Computed values

At the r2SCAN meta-GGA level, the Mg-doped Σ5 (310)[001] symmetric tilt grain boundary in bcc Mo (substituting for Mo, 6.37 solute atoms per nm²) (remark: the solute changed the boundary's structure) shows a shortest Mg-Mo contact of 2.82 Å, a minimum Mg–Mg separation of 3.15 Å, a Bader-analysis charge state of the magnesium solute (negative = electrons gained) of 1.53 e and an expansion normal to the boundary relative to the clean boundary of 0.13 Å.